Crystal & System & Theory & Remark & Result \\
\hline
shorted MIM capacitor with a wurtzite Al$_{0.67}$Sc$_{0.33}$N(0001) dielectric and Mo(110) electrodes & 8 cation planes thick, ordered alloy with zigzag chains of the rarer cation, bcc Mo strained to fit the film, abrupt single-domain model, polarized from bottom to top, with one N vacancy in the layer of cation plane 5 from the bottom, one per 83 Å², neutral cell, planes counted from the interface that the polarization points away from & r2SCAN+rVV10 & not checked against measurements & electronic density of states D(E$_{F}$) in cation layer 7 0.012 per eV per cation; electronic density of states D(E$_{F}$) in cation layer 8 0.058 per eV per cation \\
Hf$_{0.5}$Zr$_{0.5}$O$_{2}$:Ti (Pca2₁, Ti on 12.5% of cation sites) & Hf$_{14}$Zr$_{14}$Ti$_{4}$O$_{64}$ SQS (one configuration), (111) film strained biaxially by +2%, collective polarization reversal, o-t-o path & PBEsol & the same calculation in r2SCAN+rVV10 missed its lab check; real films switch at far lower fields & intrinsic E$_{c}$ from the steepest slope of the path (forward) 8.7 MV/cm; ideal coercive field from the steepest point of the switching energy profile, backward 8.8 MV/cm \\